MS0 run on Fe2TlS2 (iron thallium sulfide) [I4/mmm, No. 139], nickel-on-iron substitution, 1 in 10 finished: density of states within about 0.4 eV of the Fermi energy = 0.603 states/eV per atom
optB88-vdW run on Mn3Co5Ni2 [P4/mmm], Ir substituting for Co (site 3 of 3), 20% Ir (remark: not the ground state) finished: density of states within about 0.4 eV of the Fermi energy = 1.433 states/eV per atom, spin polarisation of the electronic states near the Fermi level = -3.53 %
r²SCAN run on Sr-Pd-Zn-Ga compound SrPdZnGa [R3m, No. 160], hafnium-on-strontium substitution, 1 in 8 finished: density of states within about 0.4 eV of the Fermi energy = 0.431 states/eV per atom
HISS run on Pd5Cu5B2 [F-43m], neutral Pd vacancy (14-fold site), 24-atom cell finished: density of states within about 0.4 eV of the Fermi energy = 0.209 states/eV per atom
r²SCAN+D3(BJ) run on Ti4NbC4 (titanium niobium carbide) [I4/m, No. 87], nitrogen-on-carbon substitution, 1 in 16 finished: density of states within about 0.4 eV of the Fermi energy = 0.361 states/eV per atom
r²SCAN+rVV10 run on GeBiTe3 [P-1, No. 2], neutral tellurium vacancy (3-fold site), 30-atom cell finished: density of states within about 0.4 eV of the Fermi energy = 0.416 states/eV per atom
PBEsol run on LaZnSi [P-6m2], Au substituting for Zn, 1 in 8 finished: density of states within about 0.4 eV of the Fermi energy = 0.659 states/eV per atom
PBEsol run on theta-CuAl2 [I4/mcm, No. 140], titanium-on-copper substitution, 25% Ti finished: density of states within about 0.4 eV of the Fermi energy = 0.444 states/eV per atom
v2-sregTM run on Ca3AuAl3Ge2 (calcium gold aluminum germanide) [P31m, No. 157], neutral germanium-on-calcium antisite defect, 27-atom cell finished: density of states within about 0.4 eV of the Fermi energy = 0.217 states/eV per atom
r²SCAN+D3(BJ) run on SnHfS2Te2 [P3m1, No. 156] finished: density of states within about 0.4 eV of the Fermi energy = 0.250 states/eV per atom
r²SCAN run on MoWSTe3 [Pm, No. 6], iodine-on-tellurium substitution (site 3 of 6), 1 in 12 finished: density of states within about 0.4 eV of the Fermi energy = 0.305 states/eV per atom
N12 run on La-Zn-Al compound La2Zn5Al3 [P-4m2, No. 115] finished: density of states within about 0.4 eV of the Fermi energy = 0.469 states/eV per atom